{"compound": "GeSi2O6", "space_group": "#21", "system": "uniaxial [001] strain of -1.5%", "method": "PET-OMAD-S+D3(BJ) (machine-learned potential)", "average volume per atom [Å³ per atom]": 14.5}